Simulation summary

trigonal Al3GaSb4 (space group P3m1) was studied in r²SCAN, where its lattice parameter along the a axis equals 4.352 Å and its c equals 14.34 Å. Hg substituting for Al in ScIn2AlN4 (space group R3m) (1 in 4) was studied in r²SCAN, where its lattice parameter along the a axis equals 3.212 Å, its c equals 31.12 Å, its average bond length at the dopant site (6 nearest neighbors) equals 2.329 Å and its change in cell volume per atom equals 3.264 %.